DFT results

ordered W0.5Mo0.5 (Cmmm, orthorhombic) | r2SCAN | D(E) averaged from about 0.2 eV below to about 0.2 eV above EF 0.485 states/eV per atom | average Fermi velocity 8.142 10⁵ m/s | shear modulus (VRH average) 142.8 GPa | isotropic Young's modulus in the Voigt–Reuss–Hill (VRH) scheme 369.2 GPa | energy relative to the CsCl-type phase 5.77 meV atom⁻¹ | Poisson's ratio from the Hill-averaged bulk and shear moduli 0.293
CuSnO2 (P4mm, tetragonal), under uniaxial strain of +3% in the [100] direction, other dimensions fixed | PBE+D3(BJ) | D(E) averaged from about 0.2 eV below to about 0.2 eV above EF 0.495 states/eV per atom | average Fermi velocity 3.016 10⁵ m/s | uniaxial stress σ (positive in tension) 4.303 GPa
CaCdSn2 (P4/mmm, tetragonal) | LAK | D(E) averaged from about 0.2 eV below to about 0.2 eV above EF 0.425 states/eV per atom
CrB-type ZrSi, under biaxial strain of -2.25% in the (010) plane | PBEsol | D(E) averaged from about 0.2 eV below to about 0.2 eV above EF 0.275 states/eV per atom